First-principles data

## silylation channel of the gas-phase CrO2Cl2 + SiHCl3 reaction leading to CrO2(SiCl3)Cl + HCl
ωB97X-D3(BJ) results
remark: a species has a lower, rearranged form
reaction entropy at 298 K and 1 bar: -7.3 J/(mol K)
zero-point contribution to the reaction enthalpy: -7.8 kJ/mol

## silylation channel of the gas-phase SnCl2 + Si2Cl6 reaction leading to Sn(SiCl3)Cl + SiCl4
ωB97X-D3(BJ) results
reaction entropy at 298 K and 1 bar: 9.2 J/(mol K)
zero-point contribution to the reaction enthalpy: 0.2 kJ/mol